Calculated properties

Task: estimate the DFT-r2SCAN result for CrAl5 (space group P6_322, #182).
Answer: total magnetic moment per atom 0.00 Bohr magnetons per atom

Task: estimate the DFT-r2SCAN result for NbFe5Al4 (space group P4/mmm).
Answer: total magnetic moment per atom 0.00 Bohr magnetons per atom

Q: What does r2SCAN+rVV10 give for K2UNp2S6 (space group C2/m, #12)?
A: The total magnetic moment per atom is 0.18 Bohr magnetons per atom.

Q: What does r2SCAN+rVV10 give for Li2MgPaTe4 (space group P2/m, #10)?
A: The total magnetic moment per atom is 0.00 Bohr magnetons per atom.

Q: What does DFT-r2SCAN give for PaUS4 (space group I4_1/amd, #141)?
A: The total magnetic moment per atom is 0.50 Bohr magnetons per atom.

Task: estimate the r2SCAN+U result for ZnVO3 (space group Pnma, #62).
Answer: total magnetic moment per atom 0.00 Bohr magnetons per atom

Q: What does DFT-r2SCAN give for CaMg2Co9 (space group R-3m, #166)?
A: The total magnetic moment per atom is 1.24 Bohr magnetons per atom.

Q: What does DFT-r2SCAN give for Ti3NbGa2 (space group P4/mmm)?
A: The total magnetic moment per atom is 0.13 Bohr magnetons per atom.

Task: estimate the DFT-r2SCAN result for Cr6GaAl (space group Pm-3).
Answer: total magnetic moment per atom 0.00 Bohr magnetons per atom

Q: What does r2SCAN+U give for PuTa3O10 (space group Fddd)?
A: The total magnetic moment per atom is 0.21 Bohr magnetons per atom.

Task: estimate the DFT-r2SCAN result for MnPd14Sn (space group P4/mmm).
Answer: total magnetic moment per atom 0.40 Bohr magnetons per atom

Task: estimate the DFT-r2SCAN result for CeAgCd2 (space group Fm-3m, #225).
Answer: total magnetic moment per atom 0.00 Bohr magnetons per atom